{"formula": "PbSiS4", "sg": "I-4", "xc": "PBEsol", "ρ_calc [g cm⁻³]": 3.958, "average nearest-neighbor distance [angstrom]": 2.192, "lattice parameter along the a axis [angstrom]": 5.690, "c lattice constant [angstrom]": 9.423, "mean distance d_avg of the 4 nearest atoms from the Pb site [angstrom]": 2.536}